Relaxed structures from a DFT study of S substituting for Al at the coincidence interface of Al-terminated θ-CuAl2(001) with N-terminated WC-type TaN(0001)

They can include metastable forms and reference structures, such as a clean host or a free molecule. Learned potentials proposed many of the starting structures, and made any amorphous part.

A slab (Al70Cu35N60Ta45), relaxed in r2SCAN with the first 48 atoms held:
210
Lattice="6.0007 6.0007 0 -12.0015 6.0007 0 0 0 35.67" pbc="T T F"
Ta 0.441 1.294 13.439
Ta 2.414 3.296 13.401
Ta -6.003 5.741 13.444
Ta -8.792 6.501 13.379
Ta -3.972 7.672 13.428
Ta -4.737 10.483 13.443
Ta -2.379 2.1 13.466
Ta -5.167 2.895 13.484
Ta -0.363 4.107 13.478
Ta -3.17 4.881 13.535
Ta 4.445 5.267 13.467
Ta 1.62 6.073 13.479
Ta -1.151 6.881 13.515
Ta -6.811 8.509 13.485
Ta -2.006 9.705 13.464
N 0.851 2.896 14.829
N -1.916 3.66 14.823
N -4.884 4.519 14.79
N -7.643 5.353 14.808
N 0.045 5.705 14.819
N -10.351 6.089 14.806
N -2.757 6.54 14.824
N -5.588 7.357 14.766
N 2.057 7.645 14.844
N -8.462 8.091 14.787
N -3.585 9.213 14.848
N -1.157 0.886 14.882
N 2.834 4.846 14.869
N -6.291 10.122 14.871
N -0.752 8.518 15.038
Al -6.489 4.3 15.822
Al -5.239 8.851 15.843
Al -0.708 2.571 15.868
Al 3.184 6.413 15.864
Al -8.789 6.513 15.942
Al -2.411 8.03 15.896
Al -5.866 11.696 15.854
Al 2.431 3.262 15.98
Cu -4.394 6.072 15.993
Al 0.871 7.958 16.275
Cu -2.256 4.601 16.615
Al 0.235 5.35 16.665
Al -6.303 6.619 17.544
Al -4.516 4.263 17.617
Cu -1.063 0.654 17.703
Cu -2.762 2.56 17.84
Cu -3.429 9.233 17.809
Cu -8.434 8.206 17.868
N -1.25 0.968 6.515
N 0.751 2.969 6.51
N -2.046 3.766 6.535
N -4.841 4.563 6.535
N 2.753 4.971 6.513
N -7.643 5.362 6.508
N -0.045 5.766 6.534
N -10.449 6.167 6.499
N -2.842 6.562 6.536
N -5.645 7.365 6.512
N 1.956 7.767 6.533
N -8.447 8.169 6.498
N -0.841 8.562 6.533
N -3.644 9.365 6.512
N -6.45 10.17 6.506
Ta 0.403 1.315 7.564
Ta -2.394 2.114 7.592
Ta -5.192 2.912 7.6
Ta 2.405 3.318 7.561
Ta -0.393 4.114 7.589
Ta -3.191 4.912 7.605
Ta 4.405 5.317 7.573
Ta -5.994 5.714 7.578
Ta 1.607 6.115 7.591
Ta -8.796 6.516 7.553
Ta -1.191 6.912 7.602
Ta -3.994 7.715 7.578
Ta -6.795 8.516 7.566
Ta -1.993 9.714 7.578
Ta -4.796 10.515 7.564
N -1.177 0.893 9.141
N 0.822 2.896 9.135
N 2.827 4.899 9.139
N -7.568 5.285 9.136
N -10.377 6.09 9.124
N -5.571 7.291 9.14
N -8.372 8.095 9.124
N -3.567 9.287 9.14
N -6.373 10.092 9.134
N -1.975 3.694 9.162
N -4.768 4.488 9.163
N 0.027 5.695 9.161
N -2.766 6.486 9.165
N 2.027 7.694 9.161
N -0.768 8.487 9.162
Ta 0.423 1.292 10.541
Ta 2.426 3.294 10.535
Ta -8.775 6.49 10.524
Ta -6.774 8.494 10.546
Ta -4.773 10.489 10.542
Ta -2.374 2.093 10.57
Ta -5.172 2.892 10.581
Ta -0.375 4.093 10.568
Ta -3.172 4.889 10.588
Ta 4.429 5.293 10.554
Ta -5.972 5.692 10.555
Ta 1.628 6.094 10.569
Ta -1.17 6.891 10.585
Ta -3.97 7.686 10.554
Ta -1.968 9.687 10.557
N -1.175 0.89 11.993
N 0.82 2.891 11.978
N -1.98 3.698 12.025
N -4.779 4.498 12.026
N 2.835 4.899 11.992
N -7.58 5.293 11.98
N 0.025 5.701 12.019
N -10.387 6.095 11.968
N -2.764 6.479 12.026
N -5.59 7.309 11.982
N 2.022 7.699 12.018
N -8.379 8.103 11.964
N -0.774 8.499 12.023
N -3.571 9.29 11.986
N -6.373 10.095 11.997
Cu -10.684 7.275 17.72
Cu 2.16 6.401 18.082
Cu -0.384 3.386 18.162
Cu -6.934 3.861 18.22
Cu -3.801 6.684 18.247
Cu -6.064 9.093 18.195
Al -8.79 5.526 18.525
Al 3.871 4.608 18.902
Al -2.336 4.739 19.215
Al -1.693 7.643 19.208
Al -5.494 11.417 19.33
Al 0.294 5.646 19.517
Al 1.736 2.923 19.617
Al -4.426 2.535 19.709
Al -1.485 1.482 19.809
Al -5.584 5.429 19.814
Al -7.324 7.441 19.911
Al -4.369 8.596 19.929
Cu -0.531 3.577 20.62
Cu 2.428 6.354 20.588
Cu -9.589 6.599 20.588
Cu -6.55 3.344 20.683
Cu -3.507 6.397 20.712
Cu -6.498 9.545 20.715
Al -7.626 5.433 21.833
Al 4.488 5.502 21.805
Al 0.421 1.454 21.856
Al -2.664 2.574 21.902
Al -1.51 5.526 21.898
Al -2.572 8.48 21.931
Al -4.479 10.475 21.929
Al -4.525 4.369 22.021
Al 1.489 4.44 21.951
Al -5.65 7.367 22.028
Al 0.392 7.392 21.953
Al -8.621 8.533 22.045
Cu -0.566 3.499 23.029
Cu -6.596 3.454 23.13
Cu -3.55 6.446 23.119
Cu 2.417 6.471 23.093
Cu -9.592 6.455 23.198
Cu -6.534 9.474 23.233
Al -1.609 1.57 24.058
Al 3.379 4.407 24.119
Al -5.761 11.641 24.095
Al -8.621 4.415 24.231
Al 0.351 5.501 24.174
Al -4.53 8.463 24.24
Al -4.596 2.502 24.314
Al 1.427 2.497 24.284
Al -2.577 4.431 24.275
Al -5.645 5.511 24.269
Al -1.58 7.431 24.3
Al -7.578 7.418 24.361
Cu -6.702 3.369 25.604
Cu -0.501 3.509 25.564
Cu -3.543 6.469 25.572
Al 2.537 6.404 25.741
Al -9.932 6.113 26.024
Al -6.487 9.752 25.964
Cu -2.773 2.699 26.113
Cu -5.736 7.332 26.31
Al -0.622 1.024 26.35
Cu 3.014 4.213 26.537
Al -4.683 4.458 26.549
Al -3.302 9.071 26.524
Al -7.399 5.479 26.613
Cu 0.373 5.568 26.629
Cu 1.404 2.383 26.762
Cu -8.161 7.872 26.786
Cu -1.549 7.354 26.884
Al -2.018 4.879 27.104
Cu 1.078 7.928 27.154
Al -3.774 6.708 28.092
Al -0.694 9.277 28.239
Al 4.657 5.203 28.287
Al -4.708 10.493 28.289
Al 0.081 3.748 28.426
Al -2.232 1.941 28.52
Al 2.053 5.764 28.532
Al -6.411 8.413 28.597
Al 0.555 1.105 28.789
Al 2.785 3.08 28.832
Al -8.741 6.408 28.869
Al -0.52 6.458 28.937
Al -3.986 3.899 29.045
Al -6.083 5.731 29.072

A slab (Al69Cu35N60STa45), relaxed in r2SCAN with the first 48 atoms held:
210
Lattice="6.0007 6.0007 0 -12.0015 6.0007 0 0 0 35.67" pbc="T T F"
Ta 0.441 1.294 13.439
Ta 2.414 3.296 13.401
Ta -6.003 5.741 13.444
Ta -8.792 6.501 13.379
Ta -3.972 7.672 13.428
Ta -4.737 10.483 13.443
Ta -2.379 2.1 13.466
Ta -5.167 2.895 13.484
Ta -0.363 4.107 13.478
Ta -3.17 4.881 13.535
Ta 4.445 5.267 13.467
Ta 1.62 6.073 13.479
Ta -1.151 6.881 13.515
Ta -6.811 8.509 13.485
Ta -2.006 9.705 13.464
N 0.851 2.896 14.829
N -1.916 3.66 14.823
N -4.884 4.519 14.79
N -7.643 5.353 14.808
N 0.045 5.705 14.819
N -10.351 6.089 14.806
N -2.757 6.54 14.824
N -5.588 7.357 14.766
N 2.057 7.645 14.844
N -8.462 8.091 14.787
N -3.585 9.213 14.848
N -1.157 0.886 14.882
N 2.834 4.846 14.869
N -6.291 10.122 14.871
N -0.752 8.518 15.038
Al -6.489 4.3 15.822
Al -5.239 8.851 15.843
Al -0.708 2.571 15.868
Al 3.184 6.413 15.864
Al -8.789 6.513 15.942
Al -2.411 8.03 15.896
Al -5.866 11.696 15.854
Al 2.431 3.262 15.98
Cu -4.394 6.072 15.993
Al 0.871 7.958 16.275
Cu -2.256 4.601 16.615
Al 0.235 5.35 16.665
Al -6.303 6.619 17.544
Al -4.516 4.263 17.617
Cu -1.063 0.654 17.703
Cu -2.762 2.56 17.84
Cu -3.429 9.233 17.809
Cu -8.434 8.206 17.868
N -1.25 0.968 6.515
N 0.751 2.969 6.51
N -2.046 3.766 6.535
N -4.841 4.563 6.535
N 2.753 4.971 6.513
N -7.643 5.362 6.508
N -0.045 5.766 6.534
N -10.449 6.167 6.499
N -2.842 6.562 6.536
N -5.645 7.365 6.513
N 1.956 7.767 6.534
N -8.447 8.169 6.498
N -0.841 8.562 6.533
N -3.644 9.365 6.512
N -6.45 10.17 6.506
Ta 0.403 1.316 7.564
Ta -2.394 2.114 7.592
Ta -5.192 2.912 7.6
Ta 2.405 3.318 7.561
Ta -0.393 4.114 7.59
Ta -3.191 4.912 7.605
Ta 4.405 5.317 7.573
Ta -5.994 5.714 7.578
Ta 1.607 6.115 7.591
Ta -8.796 6.516 7.553
Ta -1.191 6.912 7.603
Ta -3.994 7.715 7.579
Ta -6.795 8.516 7.566
Ta -1.992 9.714 7.578
Ta -4.796 10.516 7.564
N -1.177 0.893 9.141
N 0.822 2.896 9.135
N 2.827 4.899 9.14
N -7.568 5.285 9.136
N -10.377 6.09 9.124
N -5.571 7.291 9.14
N -8.372 8.095 9.125
N -3.567 9.287 9.14
N -6.373 10.093 9.134
N -1.975 3.694 9.162
N -4.768 4.488 9.164
N 0.027 5.695 9.162
N -2.766 6.486 9.165
N 2.027 7.694 9.161
N -0.768 8.487 9.162
Ta 0.423 1.292 10.542
Ta 2.426 3.294 10.535
Ta -8.775 6.49 10.525
Ta -6.774 8.494 10.547
Ta -4.773 10.489 10.542
Ta -2.374 2.093 10.571
Ta -5.172 2.892 10.581
Ta -0.375 4.094 10.568
Ta -3.172 4.889 10.589
Ta 4.429 5.293 10.554
Ta -5.972 5.692 10.555
Ta 1.628 6.094 10.569
Ta -1.17 6.891 10.585
Ta -3.97 7.686 10.554
Ta -1.968 9.687 10.557
N -1.175 0.89 11.993
N 0.82 2.891 11.978
N -1.981 3.698 12.025
N -4.779 4.498 12.026
N 2.835 4.899 11.992
N -7.58 5.293 11.98
N 0.025 5.701 12.018
N -10.387 6.095 11.968
N -2.763 6.479 12.026
N -5.59 7.309 11.982
N 2.022 7.7 12.018
N -8.379 8.103 11.964
N -0.774 8.499 12.023
N -3.571 9.291 11.986
N -6.373 10.095 11.997
Cu -10.681 7.284 17.73
Cu 2.163 6.393 18.096
Cu -0.388 3.394 18.165
Cu -6.939 3.878 18.201
Cu -3.788 6.683 18.24
Cu -6.059 9.098 18.199
Al -8.795 5.525 18.506
Al 3.886 4.611 18.904
Al -2.331 4.739 19.218
Al -1.677 7.653 19.185
Al -5.502 11.44 19.328
Al 0.286 5.657 19.538
Al 1.732 2.984 19.598
Al -4.393 2.515 19.721
Al -1.512 1.475 19.812
Al -5.564 5.445 19.805
Al -7.302 7.451 19.898
Al -4.346 8.599 19.922
Cu -9.59 6.646 20.521
Cu -6.523 3.346 20.643
Cu -0.536 3.57 20.627
Cu 2.426 6.323 20.623
Cu -3.477 6.41 20.704
Cu -6.471 9.552 20.713
Al 0.423 1.452 21.831
Al -7.612 5.43 21.78
Al 4.492 5.491 21.83
Al -2.67 2.522 21.94
Al -1.476 5.531 21.916
Al -2.536 8.5 21.919
Al -4.453 10.485 21.895
Al -4.497 4.362 21.99
Al 1.476 4.445 22.011
Al -5.623 7.386 22.016
Al 0.415 7.408 21.976
Al -8.607 8.587 21.998
Cu -0.562 3.467 23.023
Cu -6.573 3.476 23.107
Cu -9.566 6.482 23.086
Cu -3.509 6.47 23.103
Cu 2.405 6.457 23.169
Cu -6.497 9.497 23.217
Al -1.579 1.494 24.083
Al -5.634 11.607 24.12
Al -2.596 4.379 24.207
Al 3.413 4.41 24.161
Al -8.62 4.456 24.18
Al -5.604 5.561 24.16
Al -7.554 7.431 24.247
Al -4.479 8.487 24.245
Al -4.59 2.503 24.342
Al 1.476 2.463 24.276
Al 0.335 5.463 24.308
Al -1.491 7.459 24.287
Cu -0.535 3.355 25.487
Cu -6.671 3.45 25.609
Cu -3.433 6.558 25.562
Al 2.525 6.384 25.875
Al -6.473 9.657 25.914
Al -9.936 6.043 26.187
Cu -2.807 2.675 26.301
Al -7.278 5.632 26.314
Al -0.597 0.874 26.364
Al -4.578 4.577 26.444
Cu -5.523 7.417 26.532
Al -3.207 9.055 26.543
Cu 3.128 4.15 26.594
Cu -8.194 7.818 26.628
Al -1.835 5.034 26.691
Cu 1.353 2.438 26.778
Cu 0.652 5.128 26.806
Cu -1.284 7.42 26.951
Cu 1.344 7.491 27.969
Al -6.273 3.365 28.126
Al -3.499 6.579 28.205
Al -0.452 3.368 28.307
Al -7.102 10.851 28.344
Al -2.2 1.348 28.585
Al -5.157 8.851 28.638
Al 0.74 0.873 28.699
Al -3.44 3.757 28.662
Al -9.526 4.819 28.669
Al -7.014 7.029 28.677
Al 2.149 5.227 28.802
Al -9.142 8.716 28.814
Al -0.589 6.067 28.932
S -7.359 4.866 29.562

A slab (Al70Cu35N60Ta45), relaxed in r2SCAN with the first 48 atoms held:
210
Lattice="6.0007 6.0007 0 -12.0015 6.0007 0 0 0 35.67" pbc="T T F"
Ta 0.441 1.294 13.439
Ta 2.414 3.296 13.401
Ta -6.003 5.741 13.444
Ta -8.792 6.501 13.379
Ta -3.972 7.672 13.428
Ta -4.737 10.483 13.443
Ta -2.379 2.1 13.466
Ta -5.167 2.895 13.484
Ta -0.363 4.107 13.478
Ta -3.17 4.881 13.535
Ta 4.445 5.267 13.467
Ta 1.62 6.073 13.479
Ta -1.151 6.881 13.515
Ta -6.811 8.509 13.485
Ta -2.006 9.705 13.464
N 0.851 2.896 14.829
N -1.916 3.66 14.823
N -4.884 4.519 14.79
N -7.643 5.353 14.808
N 0.045 5.705 14.819
N -10.351 6.089 14.806
N -2.757 6.54 14.824
N -5.588 7.357 14.766
N 2.057 7.645 14.844
N -8.462 8.091 14.787
N -3.585 9.213 14.848
N -1.157 0.886 14.882
N 2.834 4.846 14.869
N -6.291 10.122 14.871
N -0.752 8.518 15.038
Al -6.489 4.3 15.822
Al -5.239 8.851 15.843
Al -0.708 2.571 15.868
Al 3.184 6.413 15.864
Al -8.789 6.513 15.942
Al -2.411 8.03 15.896
Al -5.866 11.696 15.854
Al 2.431 3.262 15.98
Cu -4.394 6.072 15.993
Al 0.871 7.958 16.275
Cu -2.256 4.601 16.615
Al 0.235 5.35 16.665
Al -6.303 6.619 17.544
Al -4.516 4.263 17.617
Cu -1.063 0.654 17.703
Cu -2.762 2.56 17.84
Cu -3.429 9.233 17.809
Cu -8.434 8.206 17.868
N -1.25 0.968 6.515
N 0.751 2.969 6.51
N -2.046 3.766 6.535
N -4.841 4.563 6.535
N 2.753 4.971 6.513
N -7.643 5.362 6.508
N -0.045 5.766 6.534
N -10.449 6.167 6.499
N -2.842 6.562 6.536
N -5.645 7.365 6.512
N 1.956 7.767 6.533
N -8.447 8.169 6.498
N -0.841 8.562 6.533
N -3.644 9.365 6.512
N -6.45 10.17 6.506
Ta 0.403 1.316 7.564
Ta -2.394 2.114 7.592
Ta -5.192 2.912 7.6
Ta 2.405 3.317 7.561
Ta -0.393 4.114 7.589
Ta -3.191 4.912 7.605
Ta 4.405 5.317 7.573
Ta -5.994 5.714 7.578
Ta 1.607 6.115 7.591
Ta -8.796 6.516 7.553
Ta -1.191 6.912 7.603
Ta -3.994 7.715 7.579
Ta -6.795 8.516 7.566
Ta -1.993 9.714 7.578
Ta -4.796 10.516 7.564
N -1.177 0.893 9.141
N 0.822 2.896 9.135
N 2.827 4.899 9.139
N -7.568 5.285 9.136
N -10.377 6.09 9.124
N -5.571 7.29 9.14
N -8.372 8.095 9.124
N -3.567 9.287 9.14
N -6.373 10.092 9.134
N -1.975 3.694 9.162
N -4.768 4.488 9.163
N 0.027 5.695 9.161
N -2.765 6.486 9.165
N 2.027 7.694 9.161
N -0.768 8.487 9.162
Ta 0.423 1.292 10.541
Ta 2.426 3.295 10.534
Ta -8.775 6.49 10.524
Ta -6.774 8.494 10.546
Ta -4.773 10.489 10.542
Ta -2.374 2.093 10.571
Ta -5.172 2.892 10.581
Ta -0.375 4.093 10.568
Ta -3.172 4.889 10.588
Ta 4.429 5.293 10.554
Ta -5.972 5.692 10.555
Ta 1.628 6.094 10.569
Ta -1.17 6.891 10.585
Ta -3.97 7.686 10.554
Ta -1.968 9.687 10.557
N -1.175 0.89 11.993
N 0.82 2.891 11.977
N -1.98 3.698 12.025
N -4.779 4.498 12.026
N 2.835 4.899 11.992
N -7.58 5.293 11.98
N 0.025 5.701 12.018
N -10.387 6.095 11.968
N -2.764 6.479 12.026
N -5.59 7.309 11.982
N 2.022 7.7 12.018
N -8.379 8.102 11.964
N -0.774 8.499 12.023
N -3.571 9.29 11.986
N -6.373 10.095 11.997
Cu -10.686 7.264 17.686
Cu 2.177 6.395 18.107
Cu -0.383 3.379 18.151
Cu -6.936 3.86 18.235
Cu -3.785 6.69 18.242
Cu -6.049 9.089 18.208
Al -8.804 5.533 18.516
Al 3.87 4.59 18.87
Al -2.321 4.753 19.203
Al -1.669 7.638 19.229
Al -5.505 11.456 19.358
Al 0.306 5.617 19.531
Al 1.73 2.879 19.59
Al -4.444 2.506 19.718
Al -1.538 1.463 19.809
Al -5.568 5.416 19.823
Al -7.311 7.433 19.9
Al -4.336 8.586 19.937
Cu -0.548 3.548 20.599
Cu 2.412 6.341 20.634
Cu -9.559 6.577 20.611
Cu -6.532 3.332 20.727
Cu -3.489 6.389 20.728
Cu -6.483 9.55 20.695
Al 0.429 1.455 21.79
Al -7.572 5.428 21.833
Al 4.455 5.463 21.825
Al -2.689 2.55 21.939
Al 1.491 4.391 21.927
Al -1.498 5.487 21.909
Al -4.429 10.455 21.917
Al -5.61 7.334 22.008
Al 0.381 7.371 22.024
Al -2.522 8.431 21.987
Al -8.598 8.543 22.025
Al -4.525 4.384 22.057
Cu -0.584 3.44 23.014
Cu 2.433 6.415 23.12
Cu -6.585 3.432 23.218
Cu -3.474 6.411 23.164
Cu -9.564 6.459 23.204
Cu -6.505 9.483 23.174
Al -5.795 11.729 23.954
Al 0.399 5.329 24.15
Al -1.684 1.639 24.162
Al 1.368 2.494 24.244
Al -8.613 4.409 24.205
Al -4.451 8.419 24.179
Al -4.552 2.592 24.32
Al 3.41 4.298 24.288
Al -5.659 5.538 24.272
Al -7.558 7.456 24.326
Al -2.469 4.47 24.396
Al -1.422 7.358 24.51
Cu -3.551 6.482 25.604
Cu -6.84 3.58 25.746
Al 2.384 6.374 25.654
Al -6.171 9.74 25.714
Cu -0.539 3.372 25.803
Al -9.876 6.239 25.804
Cu -5.866 7.244 26.185
Al -0.606 0.756 26.324
Cu -2.866 2.757 26.275
Cu 1.815 3.863 26.328
Cu -0.001 5.767 26.448
Al -3.397 9.307 26.555
Al -4.815 4.649 26.735
Cu -8.216 8.204 26.707
Cu 3.978 4.845 26.791
Cu 0.843 8.038 26.816
Al -7.609 5.642 27.147
Cu -1.758 7.502 27.084
Al -2.154 4.978 27.398
Al 1.347 1.788 27.939
Al -4.066 7.006 28.055
Al 2.465 6.435 28.316
Al -6.124 8.881 28.287
Al -6.666 3.362 28.411
Al -1.411 2.379 28.507
Al 0.431 4.287 28.508
Al -4.258 11.055 28.492
Al -3.907 3.188 28.81
Al 3.075 3.745 28.799
Al 5.16 5.714 28.812
Al -0.203 6.771 28.874
Al -8.244 7.3 29.265
Al -8.092 4.876 29.877

A slab (Al69Cu35N60STa45), relaxed in r2SCAN with the first 48 atoms held:
210
Lattice="6.0007 6.0007 0 -12.0015 6.0007 0 0 0 35.67" pbc="T T F"
Ta 0.441 1.294 13.439
Ta 2.414 3.296 13.401
Ta -6.003 5.741 13.444
Ta -8.792 6.501 13.379
Ta -3.972 7.672 13.428
Ta -4.737 10.483 13.443
Ta -2.379 2.1 13.466
Ta -5.167 2.895 13.484
Ta -0.363 4.107 13.478
Ta -3.17 4.881 13.535
Ta 4.445 5.267 13.467
Ta 1.62 6.073 13.479
Ta -1.151 6.881 13.515
Ta -6.811 8.509 13.485
Ta -2.006 9.705 13.464
N 0.851 2.896 14.829
N -1.916 3.66 14.823
N -4.884 4.519 14.79
N -7.643 5.353 14.808
N 0.045 5.705 14.819
N -10.351 6.089 14.806
N -2.757 6.54 14.824
N -5.588 7.357 14.766
N 2.057 7.645 14.844
N -8.462 8.091 14.787
N -3.585 9.213 14.848
N -1.157 0.886 14.882
N 2.834 4.846 14.869
N -6.291 10.122 14.871
N -0.752 8.518 15.038
Al -6.489 4.3 15.822
Al -5.239 8.851 15.843
Al -0.708 2.571 15.868
Al 3.184 6.413 15.864
Al -8.789 6.513 15.942
Al -2.411 8.03 15.896
Al -5.866 11.696 15.854
Al 2.431 3.262 15.98
Cu -4.394 6.072 15.993
Al 0.871 7.958 16.275
Cu -2.256 4.601 16.615
Al 0.235 5.35 16.665
Al -6.303 6.619 17.544
Al -4.516 4.263 17.617
Cu -1.063 0.654 17.703
Cu -2.762 2.56 17.84
Cu -3.429 9.233 17.809
Cu -8.434 8.206 17.868
N -1.25 0.968 6.515
N 0.751 2.969 6.51
N -2.046 3.766 6.535
N -4.841 4.563 6.535
N 2.753 4.971 6.513
N -7.643 5.363 6.508
N -0.045 5.766 6.534
N -10.449 6.167 6.499
N -2.842 6.563 6.536
N -5.645 7.365 6.513
N 1.955 7.767 6.533
N -8.447 8.169 6.498
N -0.841 8.562 6.533
N -3.644 9.365 6.512
N -6.45 10.17 6.506
Ta 0.403 1.316 7.565
Ta -2.394 2.115 7.592
Ta -5.192 2.912 7.6
Ta 2.405 3.318 7.561
Ta -0.393 4.114 7.59
Ta -3.191 4.912 7.605
Ta 4.405 5.317 7.573
Ta -5.994 5.714 7.578
Ta 1.607 6.115 7.591
Ta -8.796 6.516 7.554
Ta -1.191 6.912 7.603
Ta -3.994 7.715 7.579
Ta -6.795 8.516 7.566
Ta -1.993 9.714 7.578
Ta -4.796 10.516 7.564
N -1.177 0.893 9.141
N 0.822 2.896 9.135
N 2.827 4.899 9.14
N -7.568 5.285 9.136
N -10.376 6.09 9.125
N -5.57 7.291 9.14
N -8.372 8.095 9.125
N -3.567 9.287 9.14
N -6.373 10.093 9.134
N -1.974 3.694 9.162
N -4.768 4.488 9.163
N 0.028 5.695 9.161
N -2.765 6.486 9.165
N 2.027 7.694 9.161
N -0.768 8.487 9.162
Ta 0.423 1.292 10.542
Ta 2.426 3.295 10.535
Ta -8.775 6.49 10.525
Ta -6.774 8.494 10.547
Ta -4.773 10.489 10.542
Ta -2.374 2.093 10.571
Ta -5.172 2.892 10.581
Ta -0.375 4.094 10.568
Ta -3.172 4.889 10.588
Ta 4.429 5.293 10.554
Ta -5.971 5.692 10.555
Ta 1.628 6.094 10.569
Ta -1.17 6.891 10.585
Ta -3.97 7.686 10.554
Ta -1.968 9.687 10.557
N -1.175 0.89 11.993
N 0.82 2.891 11.978
N -1.98 3.698 12.025
N -4.779 4.498 12.026
N 2.835 4.899 11.992
N -7.58 5.293 11.98
N 0.025 5.701 12.019
N -10.387 6.095 11.968
N -2.763 6.479 12.026
N -5.59 7.309 11.982
N 2.022 7.7 12.018
N -8.379 8.103 11.964
N -0.774 8.499 12.023
N -3.571 9.29 11.986
N -6.373 10.095 11.997
Cu -10.677 7.269 17.727
Cu 2.139 6.408 18.074
Cu -0.406 3.402 18.154
Cu -6.924 3.842 18.225
Cu -6.058 9.094 18.195
Cu -3.808 6.69 18.265
Al -8.777 5.516 18.514
Al 3.87 4.624 18.901
Al -2.364 4.74 19.232
Al -1.705 7.654 19.255
Al -5.495 11.418 19.314
Al 0.269 5.661 19.519
Al 1.712 2.975 19.564
Al -4.476 2.527 19.687
Al -1.488 1.47 19.809
Al -5.572 5.43 19.818
Al -7.293 7.45 19.903
Al -4.362 8.62 19.944
Cu -9.597 6.645 20.523
Cu -0.562 3.576 20.605
Cu 2.411 6.365 20.574
Cu -6.566 3.37 20.717
Cu -3.511 6.413 20.741
Cu -6.502 9.561 20.721
Al 0.421 1.458 21.849
Al -7.617 5.454 21.815
Al 4.48 5.518 21.814
Al -2.699 2.55 21.893
Al 1.442 4.449 21.913
Al -1.507 5.529 21.91
Al -4.504 10.486 21.948
Al 0.379 7.406 21.963
Al -2.585 8.503 21.985
Al -8.632 8.572 21.983
Al -4.55 4.385 22.05
Al -5.654 7.386 22.057
Cu -0.576 3.459 23.004
Cu -9.589 6.488 23.083
Cu -3.553 6.461 23.139
Cu 2.388 6.462 23.09
Cu -6.604 3.467 23.17
Cu -6.572 9.507 23.258
Al -1.595 1.484 24.035
Al 3.265 4.395 24.041
Al -2.647 4.343 24.159
Al -8.633 4.511 24.221
Al 0.339 5.441 24.176
Al -5.663 11.631 24.18
Al -7.612 7.378 24.27
Al -4.526 8.536 24.264
Al -4.634 2.431 24.355
Al 1.442 2.407 24.351
Al -5.632 5.495 24.365
Al -1.561 7.433 24.353
Cu -0.542 3.401 25.491
Cu -6.643 3.428 25.642
Cu -3.617 6.546 25.562
Al 2.543 6.319 25.854
Al -6.842 9.737 25.888
Cu -2.831 2.698 26.122
Cu -5.871 7.438 26.145
Al -0.817 0.921 26.429
Cu 2.599 3.982 26.403
Al -10.05 5.79 26.396
Al -3.054 9.239 26.542
Cu 0.321 5.45 26.627
Al -2.075 5.038 26.721
Cu -8.349 7.698 26.706
Al -4.661 4.441 26.808
Cu 1.222 2.075 26.86
Al -7.321 5.506 26.887
Cu -1.53 7.391 26.936
Cu 0.978 7.855 27.042
Al -3.945 7.03 27.982
Al -0.508 3.335 28.078
Al -5.174 9.876 28.065
Al 4.334 5.005 28.259
Al -0.698 9.223 28.315
Al -2.724 1.691 28.468
Al 1.744 5.473 28.621
Al -6.663 7.756 28.618
Al 0.533 0.63 28.799
Al 2.711 2.752 28.801
Al -0.858 6.05 28.939
Al -3.077 4.351 29.201
Al -5.623 5.377 29.316
S -10.295 7.568 30.435
